## CoIrAl2 (#123)
r2SCAN results
formation energy: -0.8 eV per atom

## Ba2CuZn2P3 (#194)
r2SCAN + SOC results
r2SCAN gap with the coupling: 0.08 eV

## Sc11Rh4Ga9 (#65)
r2SCAN results
mean Bader basin volume (Sc): 11.7 Å³
mean Bader basin volume (Rh): 22.7 Å³
mean Bader basin volume (Ga): 24.2 Å³

## Y2Pd3Au4 (C2/m)
r2SCAN results
states at Fermi level with spin-orbit coupling: 0.39 per eV per atom

## Sc2Co2Zn (#71)
r2SCAN results
elastic constant (C11): 175 GPa
elastic constant (C12): 90.4 GPa
elastic constant (C13): 78.2 GPa
elastic constant (C22): 188 GPa
elastic constant (C23): 64.5 GPa
elastic constant (C33): 167 GPa

## Pd2BiTe (#187)
r2SCAN results
states at Fermi level with spin-orbit coupling: 0.50 per eV per atom

## SiH4Te (#38)
r2SCAN+rVV10 results
distance to the next valence band: 1.23 eV

## Ca2PdZn3Ge4 (#115)
r2SCAN results
absorption of a small sphere in water (400 to 700 nm): 17 μm²/μm³
absorption of a small sphere in water (700 to 1350 nm): 5.4 μm²/μm³

## Gd3Ag3GeSi2 (P-62m)
r2SCAN results
resistivity times mean free path along worst axis: 214 ×10⁻¹⁶ Ω m²

## FeIr5Al4 (#123)
r2SCAN results
net magnetic moment: 0.4 μB per atom

## Cs3PdAu2Br9 (#164)
r2SCAN+rVV10 results
nearest neighbours (Pd–Br): 2.59 Å
nearest neighbours (Au–Br): 2.68 Å
nearest neighbours (Cs–Br): 3.75 Å

## Li3CuH4 (#31)
r2SCAN results
r2SCAN gap without the coupling: 2.48 eV